crystal	case	theory	result
transition state for the gas-phase protolysis reaction Ru(NH₂)Cl₃ + NH₃ → Ru(NH₂)₂Cl₂ + HCl	reaction path with spin multiplicity 1	ωB97X-D3(BJ)	absolute value of the imaginary frequency 656 cm-1; Σq_Hirshfeld (atoms of reactant 1) -0.08 e
transition state of the gas-phase oxidative addition Ir(acac)(cod) + CH4 → IrH(acac)(CH3)(cod)	singlet path; acac: acetylacetonate, cod: 1,5-cyclooctadiene	ωB97X-D3(BJ)	absolute value of the imaginary frequency 937 cm-1; Σq_Hirshfeld (atoms of reactant 1) 0.02 e
transition state of the gas-phase oxidative addition Rh(acac)(CO) + H2S → RhH(acac)(SH)(CO)	singlet path; acac: acetylacetonate	ωB97X-D3(BJ)	absolute value of the imaginary frequency 606 cm-1; Σq_Hirshfeld (atoms of reactant 1) 0.11 e
saddle point for the gas-phase MoO₂Br₂ + HBr → MoO(OH)Br₃ addition	reaction path with spin multiplicity 1	ωB97X-D3(BJ)	absolute value of the imaginary frequency 987 cm-1; Σq_Hirshfeld (atoms of reactant 1) 0.16 e
transition state of the gas-phase abstraction CuCl + GeH3 → Cu + GeH3Cl	on the S = 1/2 spin surface	ωB97X-D3(BJ)	absolute value of the imaginary frequency 226 cm-1; Cu–Ge distance for the extra bond between the two reactants 2.52 Å; bond order (Mayer) of the additional Cu···Ge bonding interaction between the reactants 0.53; Σq_Hirshfeld (atoms of reactant 1) -0.06 e; spin density summed over the first reactant's atoms 0.76
transition state for the gas-phase protolysis reaction BBr(OCH₃)₂ + CH₃OH → B(OCH₃)₃ + HBr	reaction path with spin multiplicity 1	ωB97X-D3(BJ)	absolute value of the imaginary frequency 188 cm-1; Σq_Hirshfeld (atoms of reactant 1) -0.30 e
transition state for the gas-phase protolysis reaction RuOF₄ + H₂O₂ → RuO(OOH)F₃ + HF	reaction path with spin multiplicity 1	ωB97X-D3(BJ)	absolute value of the imaginary frequency 748 cm-1; Σq_Hirshfeld (atoms of reactant 1) -0.09 e
transition state of the gas-phase abstraction Ir(EtCp)(CO)2 + O → Ir(cyclo[C(CHCH3)CHCHCHCH])(CO)2 + OH	triplet pathway	ωB97X-D3(BJ)	absolute value of the imaginary frequency 1652 cm-1; Ir–O distance for the extra bond between the two reactants 2.49 Å; bond order (Mayer) of the additional Ir···O bonding interaction between the reactants 0.39; Σq_Hirshfeld (atoms of reactant 1) 0.30 e; spin density summed over the first reactant's atoms 0.90
the transition state of the gas-phase oxidative addition Ru(CH2CHCH2)2 + Si2H6 → Ru(CH2CHCH2)2(SiH3)2	singlet path, step 2 of 2	ωB97X-D3(BJ)	absolute value of the imaginary frequency 194 cm-1; C–Si distance for the extra bond between the two reactants 2.73 Å; bond order (Mayer) of the additional C···Si bonding interaction between the reactants 0.19; Σq_Hirshfeld (atoms of reactant 1) 0.23 e
the transition state of the gas-phase silylation MoCp2Cl2 + SiH4 → Mo(SiH3)CpCl2 + CpH	singlet path	ωB97X-D3(BJ)	absolute value of the imaginary frequency 671 cm-1; Mo–H distance for the extra bond between the two reactants 1.69 Å; bond order (Mayer) of the additional Mo···H bonding interaction between the reactants 0.49; C–Si distance for the extra bond between the two reactants 2.74 Å; bond order (Mayer) of the additional C···Si bonding interaction between the reactants 0.14; Σq_Hirshfeld (atoms of reactant 1) 0.14 e
transition state for the gas-phase protolysis reaction GeCl₂(OH)₂ + H₂O → GeCl(OH)₃ + HCl	reaction path with spin multiplicity 1	ωB97X-D3(BJ)	absolute value of the imaginary frequency 116 cm-1; Σq_Hirshfeld (atoms of reactant 1) -0.22 e
the transition state of the gas-phase abstraction Ir(EtCp)(CO)2 + H → Ir(cyclo[C(CH2CH2)CHCHCHCH])(CO)2 + H2	doublet path	ωB97X-D3(BJ)	absolute value of the imaginary frequency 1385 cm-1; Σq_Hirshfeld (atoms of reactant 1) 0.03 e; spin density summed over the first reactant's atoms 0.62